crystal & space group & case & theory & remark & result \\
\hline
the aqueous cleavage of the Y-O bond of YCl2(H2O)-OY(OH)2(H2O) (a cluster model of Y2O3) by H3PO4 & - & 3 further explicit waters, etchant at 1 mol/L, a path on which the metal first binds the new group & ωB97M-V/C-PCM//B3LYP-D4 & this method missed its lab check; includes the metal's uptake of water; the metal may hold too few waters; forms with a further bridge, which can be much lower, were left out & Gibbs energy of the reactant complex relative to the separated reactants (25 °C) -154.0 kJ/mol; Gibbs energy of the first transition state relative to the separated reactants (Y-O forms, 25 °C) -150.8 kJ/mol; Gibbs energy of the first intermediate relative to the separated reactants (with the bond whole and a new group other than water on the metal, 25 °C) -230.4 kJ/mol; Gibbs energy of the second transition state relative to the separated reactants (H transfer, 25 °C) -186.7 kJ/mol; Gibbs energy of the second intermediate relative to the separated reactants (with the bond whole and a new group other than water on the metal, 25 °C) -184.0 kJ/mol; Gibbs energy of the third transition state relative to the separated reactants (Y-O breaks, 25 °C) -176.8 kJ/mol \\
an isolated pair of neutral He and Mo atoms & - & lowest electronic state found, positive if the Mo end is positive & scalar-relativistic r2SCAN & - & dipole moment (0.3 Å apart) 0.50 D; dipole moment (0.35 Å apart) 0.60 D; dipole moment (0.4 Å apart) 0.71 D; dipole moment (0.45 Å apart) 0.61 D; dipole moment (0.5 Å apart) 0.72 D; dipole moment (0.6 Å apart) 0.93 D \\
amorphous InGaZnO$_{4}$ & - & Zn atom (bonded to 4 O at 1.91 to 2.11 Å), pristine, quenched model 5 & LAK on r2SCAN geometries & such values missed their lab check; a learned potential made the glass & quadrupole coupling C_Q of ⁶⁷Zn 24.5 MHz \\
electron-induced heterolysis Fe(CO)$_{2}$(NO) → Fe(CO)$_{2}$⁺ + NO⁻ in the gas phase & - & - & r2SCAN-D4//ωB97X-D3(BJ) & not checked against measurements & thermochemical threshold energy at 0 K 9.34 eV \\
O vacancy with two H inside, in amorphous InGaO (cation ratio In:Ga = 1:2) & - & - & r2SCAN meta-GGA & a learned potential made the glass; not checked against measurements & standard deviation over sites of the lowest single-hop barrier (charge 0, H moves among the metals) 0.39 eV \\
SiO$_{2}$ film on Si$_{3}$N$_{4}$ & - & O vacancy (charge +2; 1.4 Å into the amorphous SiO2 from the interface; nearest its centre are Si at 2.3 Å, N at 2.4 Å and O at 2.5 Å) in a stack & PBEsol on HSE06 geometries & atoms' shifts narrowly missed their lab check; one small model of the interface & initial-state Si 2p binding-energy shift caused by the defect (one atom 3.2 Å from the defect's centre, the 2nd highest in value of 3 sorts there) 0.99 eV; initial-state Si 2p binding-energy shift caused by the defect (one atom 3.2 Å from the defect's centre, the highest in value of 3 sorts there) 1.20 eV; initial-state O 1s binding-energy shift caused by the defect (one atom 3.3 Å from the defect's centre) 1.01 eV; initial-state Si 2p binding-energy shift caused by the defect (one atom 3.4 Å from the defect's centre) 1.12 eV; initial-state O 1s binding-energy shift caused by the defect (one atom 3.5 Å from the defect's centre) 2.02 eV \\
a-InGaO (In:Ga = 1:1) & - & O atom (bonded to 3 Ga; 3.86 Å from the defect) at interstitial H (charge +1; as a hydroxyl; nearest metals Ga at 2.5 Å, Ga at 2.7 Å, In at 2.7 Å, In at 2.7 Å and Ga at 2.8 Å) & r2SCAN meta-GGA & such values missed their lab check; a learned potential made the glass & quadrupole coupling C_Q of ¹⁷O 6.61 MHz; field-gradient asymmetry η 0.38 \\
amorphous organosilicate dielectric (SiCOH) averaging 0.67 methyl groups per silicon atom (simulated as Si$_{27}$C$_{18}$O$_{45}$H$_{54}$) & - & one triplet O2 molecule, most stable site in a single supercell, center 2.67 Å from the nearest unperturbed host atom, shortest guest–host distance d(O–H) = 2.61 Å & r2SCAN+rVV10 & not checked against measurements; the glass is a bond-switching model; the search can miss sites where the gas takes an electron or reacts & solution energy (from the free gas, negative if bound) -0.28 eV; zero-point correction to the solution energy 0.02 eV \\
tetragonal (P42/nmc) ZrO2 with Sn on 6.25% of the cation sites and uncompensated vacancies on 3.12% of the O sites & - & stress-free, one quasi-random Zr30Sn2O62 cell & HSE06 hybrid DFT & the same calculation in r2SCAN+rVV10 missed its lab check & mean static permittivity (at fixed strain) 41.8; lowest principal static permittivity (at fixed strain) 19.6; middle principal static permittivity (at fixed strain) 52.2; highest principal static permittivity (at fixed strain) 53.6 \\
MoP & P-6m2 & suspended (11-20)-oriented film, 0.65 nm in thickness,, 4 monolayers & RPBE on rescaled r2SCAN geometries & - & density of states at the Fermi level 0.750 states/(eV atom) \\
shorted MFM stack of RuAl(110)/o-Hf$_{0.5}$Zr$_{0.5}$O$_{2}$(001) (Pca21)/RuAl(110) & - & 8 cation planes thick, ordered alloy, CsCl-type RuAl strained to fit the film, abrupt single-domain model, polarization counted from cubic fluorite, planes counted from the interface that the polarization points away from & r2SCAN+rVV10 & not checked against measurements & mean cation Bader charge in cation plane 7 2.66 e; mean cation Bader charge in cation plane 8 2.34 e \\
IrZr & Cmcm & monocrystalline, zero surface specularity, mean over crystallographic orientations & r2SCAN+SOC + a Boltzmann size-effect model & not checked against measurements; its bulk resistivity comes from a calculation that missed its lab check & square-wire resistivity at 295 K (5 nm wide) 91.5 μΩ cm; square-wire resistivity at 295 K (10 nm wide) 59.1 μΩ cm; square-wire resistivity at 295 K (20 nm wide) 42.7 μΩ cm; square-wire resistivity at 295 K (50 nm wide) 33.0 μΩ cm \\
reaction Al(N(CH3)2)2(Cp)* → Al(N(CH3)2)2* + (Cp)* on Al-terminated RuAl(100) & - & - & harmonic transition-state theory on rev-vdW-DF2 & this method missed its lab check on barriers & log10 of the forward rate constant in s⁻¹ (200 °C) 9.7; log10 of the forward rate constant in s⁻¹ (300 °C) 10.5; log10 of the forward rate constant in s⁻¹ (400 °C) 11.1; log10 of the backward rate constant in s⁻¹ (300 °C, per site at unit coverages) 9.9; log10 of the reaction probability per collision from the gas (300 °C) 0.0 \\
monoclinic Y:ZrO$_{2}$ (space group P21/c) with 6.25% Y on the cation sublattice, 1.56% compensating vacancies on the O sublattice and sequential dopant filling of adjacent cation layers perpendicular to the polar phase's c axis & - & Zr$_{30}$Y$_{2}$O$_{63}$ supercell, zero stress & r2SCAN+rVV10 & - & mean Bader charge of Y 2.21 e; mean Bader charge of Zr 2.68 e; mean Bader charge of O -1.35 e \\
wurtzite GaN with Zn on 25% of the cation sites and Si on 25% of the cation sites & - & stress-free, one quasi-random Ga24Zn12Si12N48 cell & r2SCAN+rVV10 & - & density 5.534 g/cm³; effective polar phonon frequency (perpendicular to c) 553 cm-1; effective polar phonon frequency (along c) 546 cm-1 \\
reaction Si2H6* → SiH3SiH2* + H* on Ni/Si-terminated NiSi(111) precovered with 1.9 acac per nm² & - & 1.54 nm² cell, acac: acetylacetonate & rev-vdW-DF2 & not checked against measurements & reaction energy (each species adsorbed separately) -1.01 eV \\
CSL Σ3 symmetric tilt grain boundary on (112), tilt axis [1-10], in fcc Ir & - & - & RPBE & not checked against measurements & work of separation 4.06 J/m² \\
conversion of adsorbed Mo(NH$_{2}$)(OH) to adsorbed Mo(H$_{2}$O)(NH) on Mo/N-terminated β-Mo$_{2}$N(001) & - & - & harmonic transition-state theory on r2SCAN+rVV10//rev-vdW-DF2 & the same calculation in rev-vdW-DF2 missed its lab check on barriers; the program warned about an electronic state & log10 of the forward rate constant in s⁻¹ (200 °C) -7.1; log10 of the forward rate constant in s⁻¹ (300 °C) -3.4; log10 of the forward rate constant in s⁻¹ (400 °C) -0.9 \\
Ni$_{3}$Si & Pm-3m & slip by 1/2[1-10] on the (111) plane, interplanar spacing 2.00 Å at the slip plane & r2SCAN meta-GGA & - & slip vector length 2.450 Å \\
reaction (CF$_{3}$CO)$_{2}$O(g) + e⁻ → CF$_{3}$CO$_{2}$(g) + CF$_{3}$CO⁻(g) & - & parent molecule: trifluoroacetic anhydride & ωB97M-V//ωB97X-D3(BJ) & not checked against measurements & thermochemical threshold energy at 0 K 2.33 eV \\
(Mg_Ga + Hf_Ga) pair at the 180° (10-10) DW in wz-GaN & - & {10-10} inversion domain boundary, IDB* structure, charge state q = 0, defect at (0.333, 0.667, 0) and (-0.667, -0.333, 0) in fractions of the nonpolar parent cell, defect coverage one per 99 Å² & PBEsol on r2SCAN+rVV10 geometries & not checked against measurements & binding energy to the wall (positive if they attract) 0.151 eV; size of its energy difference between the two domains 0.000 eV \\
pristine Ru(0001) against a methylated amorphous SiO$_{2}$ model of SiOCH bearing 2.8 Si-CH$_{3}$ and 1.4 OH groups per nm² & - & initial uptake of bis(cyclopentadienyl)ruthenium after the inhibitor acetylacetone (enol) (100 Pa; a full layer wherever it stays), at 10 Pa precursor & transition-state theory on r2SCAN+rVV10 (no better than guessing on published processes) & this method missed its lab check on sticking probabilities; first steps on ideal surfaces, not a film's selectivity; one patch of a glass that a learned potential made; the slab may have a lower form; this approach missed its lab check on selectivity; uptake on Ru(0001) may be too high; uptake on SiOCH may be too low & log10 of the uptake rate on Ru(0001) over that on SiOCH (150 °C) 13.5; log10 of the uptake rate on Ru(0001) over that on SiOCH (250 °C) 10.0; log10 of the uptake rate on Ru(0001) over that on SiOCH (350 °C) 7.7 \\
Ru(CO)$_{2}$⁺ formation via neutral loss of PF$_{3}$ from Ru(CO)$_{2}$(PF$_{3}$)⁺ in the gas phase & - & - & ωB97M-V//ωB97X-D3(BJ) & not checked against measurements; far from the other functionals & dissociation energy at 0 K 1.63 eV \\
gaseous RhCl(CO) & - & name: carbonylchlororhodium & r2SCAN-D4//ωB97X-D3(BJ) & the singlet is spin-contaminated, so the true gap may differ much; a ground state's spin is unsure & electronic energy of the singlet relative to the triplet 0.22 eV \\